DFT results

amorphous HfO2 with 6.7 OH/nm², reaction O-H* + InMe3 → O-InMe2* + CH4 (InMe3 = trimethylindium) at a full inhibitor layer of butanethiol (bound by BuSH + OH* → C4H9S* + H2O; 3.3 per nm²), less one molecule per cell,, 1.19 nm² slab cell, gas phase at 10 Pa; transition-state theory on HSE06-D3(BJ)//r²SCAN+rVV10 (remark: not checked against measurements; one patch of a glass that a learned potential made; with estimated vibrations); log10 of the net turnover frequency in s⁻¹ at 150 °C, neglecting competing reactions 1.9; log10 of the net turnover frequency in s⁻¹ at 250 °C, neglecting competing reactions 1.3; log10 of the net turnover frequency in s⁻¹ at 350 °C, neglecting competing reactions 0.8
amorphous SiO2 with 4.1 OH per nm², reaction O-H* + Ta(NtBu)(NMe2)3 → O-Ta(NtBu)(NMe2)2* + HNMe2 (Ta(NtBu)(NMe2)3 = (tert-butylimido)tris(dimethylamido)tantalum) at a full inhibitor layer of (dimethylamino)trimethylsilane (bound by SiMe3(NMe2) + H* → SiC3H9* + C2H7N; 2.8 per nm²), less one molecule per cell,, 1.45 nm² cell, gas at 10 Pa; transition-state theory on ωB97M-V//r²SCAN+rVV10 (remark: not checked against measurements; includes a rearrangement of the surface; one patch of a glass that a learned potential made; the slab has a lower form; with estimated vibrations); log10 of the net turnover frequency in s⁻¹ at 150 °C, neglecting competing reactions 4.1; log10 of the net turnover frequency in s⁻¹ at 250 °C, neglecting competing reactions 3.5; log10 of the net turnover frequency in s⁻¹ at 350 °C, neglecting competing reactions 2.5
TiN(111), with a full layer of NH in the places of the next N, reaction N-H* + Hf(OtBu)4 → N-Hf(OtBu)3* + tBuOH (Hf(OtBu)4 = tetrakis(tert-butoxo)hafnium), 1.47 nm² cell; optB88-vdW//r²SCAN+rVV10 (remark: r2SCAN+rVV10 missed its lab check on barriers; the saddle covers only part of the step); energy barrier with respect to the adsorbed state 0.83 eV; ΔETS (vs. separated reactants) -0.45 eV
bare W(110) surface, reaction HfI4 → HfI3* + I* at a full inhibitor layer of bis(dimethylamino)dimethylsilane (bound by SiMe2(NMe2)2 → SiC4H12N* + C2H6N*; 1.3 per nm²), 1.48 nm² slab cell, gas phase at 10 Pa; transition-state theory on rev-vdW-DF2//r²SCAN+rVV10 (remark: not checked against measurements; from a constrained structure, not a true saddle; the inhibitors move aside, over an unknown barrier; the rate leaves out the wait in a deeper state, so may be far too fast; the top may be a constrained point on the way into the layer; with estimated vibrations); log10 of the net turnover frequency in s⁻¹ at 250 °C, neglecting competing reactions -9.7; log10 of the net turnover frequency in s⁻¹ at 350 °C, neglecting competing reactions -8.4
bare Ru(0001), reaction [C4H9S]* + SiH(NMe2)3 → NMe2* + [C4H9S]SiH(NMe2)2 (SiH(NMe2)3 = tris(dimethylamino)silane) at a full inhibitor layer of butanethiol (bound by BuSH → C4H9S* + ½ H2; 5.7 per nm²), less one molecule per cell,, 1.57 nm² cell, gas at 10 Pa; transition-state theory on rev-vdW-DF2//r²SCAN+rVV10 (remark: not checked against measurements; from a constrained structure, not a true saddle; the final products' energy is unknown; with estimated vibrations); log10 of the net turnover frequency in s⁻¹ at 150 °C, neglecting competing reactions -54.7; log10 of the net turnover frequency in s⁻¹ at 250 °C, neglecting competing reactions -45.0; log10 of the net turnover frequency in s⁻¹ at 350 °C, neglecting competing reactions -38.4
bare Cu(111) surface, reaction Ru(acac)3 → Ru(acac)2* + acac* (Ru(acac)3 = tris(acetylacetonato)ruthenium), lateral cell area: 1.48 nm²; RPBE//r²SCAN+rVV10 (remark: not checked against measurements); ΔE, separated reactants → adsorbed products 2.58 eV